Calculated properties

An ordered monolayer of the alcohol C12H26O (R-OH → RO* + H*, R = dodecyl, H* on a surface anion) on bare RuO2(110) surface was studied in rev-vdW-DF2 (remark: not checked against measurements; r2SCAN+rVV10's magnetism here may be an artefact; a small difference, which magnifies errors; at one density or more, protons moved, so the layer isn't quite the equation's product; at one density or more, without spin, though the layer may be magnetic), where its ΔE_rxn per additional molecule for a coverage change from 3.40 to 5.10 nm⁻² (exothermic if negative) equals -1.9 eV.

Within HSE06 on r2SCAN geometries, GaN (P63mc) with Sb on 2.78% of the N sites (1.2×10²¹ cm⁻³) (periodic array of neutral dopants, at the undoped r2SCAN lattice, no spin-orbit coupling) (remark: not checked against measurements) is found to have a shift caused by doping in the lowest of the levels split from the top of the valence band of -0.158 eV, a VBM spectral weight (lowest split component) of 78 %, a shift of the second-lowest VBM sublevel (doped − undoped) of 1.279 eV and a SW of the 2nd-lowest VBM sublevel of 15 %.

A Zn atom (with a share of the trapped electrons; neighbours O at 2.00, 2.08 and 2.24 Å; nearest metal Zn at 2.42 Å; 2.84 Å from the defect) at an O vacancy holding one H (charge -1; as H on metal; the missing O was bonded to 1 Ga and 2 Zn; nearest metals Ga at 1.7 Å, Zn at 2.0 Å, Zn at 2.3 Å, Zn at 2.8 Å and Ga at 3.6 Å) in amorphous ternary oxide containing gallium and zinc in a mole ratio of 1 to 1 was studied in HSE06 on r2SCAN geometries (remark: such values missed their lab check; a learned potential made the glass; it may ionize in a larger cell; metals trap two of the electrons), where its nuclear quadrupole coupling constant C_Q of ⁶⁷Zn equals -15.0 MHz and its electric field gradient asymmetry parameter equals 0.32.

A substitutional Nb impurity at the Zr site next to H at an interstitial site in m-zirconium oxide (charge -1, spin 1/2, about C1 symmetry, nucleus: O with 3 Zr at 2.09 to 2.25 Å, 1 H at 2.16 Å and 1 Nb at 2.18 Å, 2.18 Å from the atom with the most spin) was studied in r2SCAN on HSE06 geometries (remark: in a test radical the isotropic part was over 25% off the all-electron value), where its ¹⁷O isotropic hyperfine coupling constant equals 0.88 MHz and its anisotropic ¹⁷O hyperfine coupling constant b (A∥ = a + 2b) equals -2.86 MHz.

the aqueous cleavage of the Si-Sb bond of SiF3-SbH2 (a cluster model of antimony-doped silicon) by water (associative mechanism, in pure water, 3 extra water molecules treated explicitly) was studied in LC-ωPBE-D3(BJ)/SMD//B3LYP-D4 (remark: this method missed its lab check), where its ΔG of the reactant complex vs. separated reactants (25 °C) equals 28.3 kJ/mol, its ΔG‡(TS1) vs. separated reactants (Si–O formation + H transfer, 25 °C) equals 59.6 kJ/mol, its relative Gibbs energy of intermediate 1 (adduct, 25 °C, separated reactants = 0) equals 11.1 kJ/mol, its G(TS2) − G(separated reactants) for the Si–Sb bond-breaking step at 25 °C equals 58.4 kJ/mol, its ΔG(separated reactants → Int2) at 25 °C, with the bond cleaved and a new substituent on the central atom equals 49.7 kJ/mol and its G(TS3, 3 H transfers) − ΣG(isolated reactants) at 25 °C equals 53.2 kJ/mol.

the reaction Pt(CH2CHCH2)2* → Pt(CH2CHCH2)(CH2CHCH)* + H* on Si-terminated PtSi(011) (axes b < a < c) precovered with 3.8 CH3 per nm² (1.58 nm² of surface per periodic cell) was studied in rev-vdW-DF2 (remark: this method missed its lab check on clean surfaces' barriers; the barrier may be too high, as the path starts above the reactants' lowest state; the layer rearranges into a higher form than its reference, and a lower one may exist; the barrier may be too low, as DFT didn't follow the whole path), where its transition-state energy relative to the gas-phase reactant equals -0.92 eV and its ΔE_a,app (covered − clean), with gas-phase reference states equals 1.99 eV.

An In atom (neighbours O at 2.00, 2.05, 2.12, 2.13 and 2.56 Å; nearest metal Ga at 3.17 Å; 4.63 Å from the defect) at an O vacancy (charge +1; the missing O was bonded to 3 Ga; nearest metals Ga at 1.8 Å, Ga at 2.1 Å, Ga at 3.0 Å, Zn at 3.1 Å and Ga at 3.5 Å) in amorphous mixed oxide of indium, gallium and zinc in the atomic proportions 1:4:1 was studied in DFT-r2SCAN (remark: not checked against measurements; a learned potential made the glass; this method's Ga and In couplings were 30 to 70% too small in two measured radicals; the isotropic part lacks core polarization; this form is never the stable one in HSE06), where its isotropic part of the ¹¹⁵In hyperfine tensor equals 212 MHz, its smallest-magnitude principal value of the ¹¹⁵In hyperfine tensor equals 210 MHz, its A_mid(¹¹⁵In) (hyperfine principal value of intermediate magnitude) equals 211 MHz and its ¹¹⁵In HFCC (largest-magnitude principal component) equals 216 MHz.

Within HSE06 on r2SCAN+rVV10 geometries, t-Hf0.5Zr0.5O2:Ga (P42/nmc) with 12.5% Ga on the cation sublattice and 3.12% charge-compensating V_O on the O sublattice (coherent with the (001) plane of the polar phase at -2% biaxial strain, in its own most stable orientation, one SQS supercell (Hf14Zr14Ga4O62)) (remark: the same calculation in r2SCAN+rVV10 missed its lab check; the tetragonal cell is distorted, and is tetragonal only on average) is found to have an energy relative to the polar orthorhombic Pca2_1 film of -38.3 meV per formula unit.

A substitutional Ca impurity at the Al site next to a substitutional Zn impurity at the Al site in α-aluminium oxide in R-3c, No. 167 (charge -1, spin 1/2, about C1 symmetry, nucleus: Zn with 5 O at 1.90 to 2.25 Å, part of the defect, 2.33 Å from the atom with the most spin) was studied in PBEsol on HSE06 geometries (remark: the isotropic part lacks core polarization), where its a_iso(⁶⁷Zn) equals -12.8 MHz and its axial hyperfine parameter b(⁶⁷Zn) (where A∥ = a + 2b) equals -4.74 MHz.

An O atom (bonded to 1 In and 3 Ga at 2.03 to 2.15 Å) in amorphous mixed oxide of indium, gallium and zinc in the atomic proportions 1:2:1 (sample 7, generated by quenching, no defect introduced) was studied in LAK on r2SCAN geometries (remark: such values missed their lab check; a learned potential made the glass), where its ¹⁷O quadrupolar coupling constant C_Q equals 2.22 MHz.

An O atom (bonded to 3 Ga; 3.87 Å from the defect) at an O vacancy (charge 0; the missing O was bonded to 1 In and 2 Ga; nearest metals In at 1.6 Å, Ga at 1.7 Å, Ga at 2.4 Å, Ga at 3.2 Å and Ga at 3.7 Å) in amorphous ternary oxide containing indium and gallium in a mole ratio of 1 to 2 was studied in LAK on r2SCAN geometries (remark: such values missed their lab check; a learned potential made the glass), where its ¹⁷O quadrupolar coupling constant C_Q equals 6.24 MHz.

an additional C atom in a-WN (one simulation cell, preferred (lowest-energy) site, with W at 2.01, 2.01, 2.22, 2.22, 2.31 Å) was studied in DFT-r2SCAN (remark: a most stable site has a host atom moved to another place, and a lower one may have been missed; a learned potential made the glass), where its lowest of the three normal-mode frequencies of carbon in a rigid host equals 424 cm⁻¹, its second-highest of the three vibrational frequencies of C in the frozen host equals 538 cm⁻¹ and its C vibrational frequency (frozen host, highest of three modes) equals 802 cm⁻¹.